DFT results

Within DFT (PBE), trigonal ZnHgSTe in P3m1, trigonal (remark: without LO-TO splitting) is found to have a highest zone-center phonon of 270 cm⁻¹.